Simulation summary

According to r²SCAN, a Ga atom (neighbours O at 1.85, 1.87 and 1.87 Å; H at 1.61 Å; nearest metal Ga at 2.79 Å; 1.61 Å from the defect) at an O vacancy holding one H (charge 0; as H on metal; the missing O was bonded to 2 Ga and 1 Zn; nearest metals Ga at 1.6 Å, Ga at 1.8 Å, Zn at 2.2 Å, Ga at 2.9 Å and Ga at 3.1 Å) in a-GaZnO (Ga:Zn = 5:1) (remark: not checked against measurements; a learned potential made the glass; it may ionize in a larger cell; this method's Ga and In couplings were 30 to 70% too small in two measured radicals; the isotropic part lacks core polarization; this form is never the stable one in HSE06) has an isotropic ⁶⁹Ga hyperfine interaction A_iso of -175 MHz, a principal hyperfine parameter Aii(⁶⁹Ga), smallest by absolute value of -148 MHz, an intermediate-magnitude principal component of the gallium-69 hyperfine interaction of -186 MHz and a ⁶⁹Ga hyperfine coupling Azz (largest-magnitude principal value) of -191 MHz. At the r²SCAN level, a Ga atom (neighbours O at 1.84, 1.84, 1.85 and 1.85 Å; nearest metal Ga at 3.00 Å; 4.59 Å from the defect) at an O vacancy (charge +1; the missing O was bonded to 3 Ga; nearest metals Ga at 1.7 Å, Ga at 1.8 Å, Ga at 2.1 Å, Ga at 3.1 Å and Ga at 3.1 Å) in Ga₂O₃ in the amorphous phase (remark: not checked against measurements; a learned potential made the glass; this method's Ga and In couplings were 30 to 70% too small in two measured radicals; the isotropic part lacks core polarization; this form is never the stable one in HSE06) shows an isotropic ⁶⁹Ga hyperfine interaction A_iso of 134 MHz, a principal hyperfine parameter Aii(⁶⁹Ga), smallest by absolute value of 131 MHz, an intermediate-magnitude principal component of the gallium-69 hyperfine interaction of 132 MHz and a ⁶⁹Ga hyperfine coupling Azz (largest-magnitude principal value) of 140 MHz. At the HSE06 on r²SCAN geometries level, a Ga atom (neighbours O at 1.83, 1.83, 1.84 and 1.88 Å; nearest metal Zn at 2.84 Å; 1.45 Å from the defect) at an O vacancy (charge +1; the missing O was bonded to 3 Ga; nearest metals Ga at 1.5 Å, Ga at 2.2 Å, Ga at 2.6 Å, Zn at 3.3 Å and Ga at 3.3 Å) in amorphous Ga-Zn oxide (Ga:Zn = 2:1) (remark: not checked against measurements; a learned potential made the glass; this method's Ga and In couplings were 30 to 70% too small in two measured radicals; the isotropic part lacks core polarization; this form is never the stable one in HSE06) shows an isotropic ⁶⁹Ga hyperfine interaction A_iso of 43.1 MHz, a principal hyperfine parameter Aii(⁶⁹Ga), smallest by absolute value of 39.0 MHz, an intermediate-magnitude principal component of the gallium-69 hyperfine interaction of 39.5 MHz and a ⁶⁹Ga hyperfine coupling Azz (largest-magnitude principal value) of 50.9 MHz. At the r²SCAN level, a Ga atom (neighbours O at 1.82, 1.84, 1.84 and 1.88 Å; nearest metal Zn at 3.01 Å; 4.8 Å from the defect) at an O vacancy (charge +1; the missing O was bonded to 2 Ga and 1 Zn; nearest metals Ga at 1.8 Å, Zn at 2.2 Å, Ga at 2.9 Å, Zn at 2.9 Å and Ga at 3.2 Å) in a-GaZnO (Ga:Zn = 1:1) (remark: not checked against measurements; a learned potential made the glass; this method's Ga and In couplings were 30 to 70% too small in two measured radicals; the isotropic part lacks core polarization; this form is never the stable one in HSE06) shows an isotropic ⁶⁹Ga hyperfine interaction A_iso of 49.4 MHz, a principal hyperfine parameter Aii(⁶⁹Ga), smallest by absolute value of 46.4 MHz, an intermediate-magnitude principal component of the gallium-69 hyperfine interaction of 47.1 MHz and a ⁶⁹Ga hyperfine coupling Azz (largest-magnitude principal value) of 54.7 MHz.